O vacancy with added 2 H near the interface of amorphous Al2O3 on SnO(001), z = 2.7 Å into SnO, with z = 0 at interface 1; HSE06+D3(BJ) (remark: one site in one model; includes a wider rearrangement of the stack; a lower state of another sort isn't counted; the passivant doesn't stay bonded at the defect; not checked against measurements); binding energy (positive if bound) relative to 2 separate atoms of interstitial H 5.3 Å into the SnO (Fermi level at the VBM of SnO): 1.47 eV; binding energy (positive if bound) relative to 2 separate atoms of interstitial H 5.3 Å into the SnO (Fermi level at mid-gap of SnO): 1.59 eV; binding energy (positive if bound) relative to 2 separate atoms of interstitial H 5.3 Å into the SnO (Fermi level at the CBM of SnO): 1.71 eV